Simulation summary

Task: estimate the r2SCANh result for Th4PNAs2O2 (Pm) (remark: doubtful: it includes the strain energy of another functional's geometry).
Answer: excess enthalpy over a mechanical mixture of P2/m Th$_2$NAsO and P2/m Th$_2$PAsO 65.23 meV atom⁻¹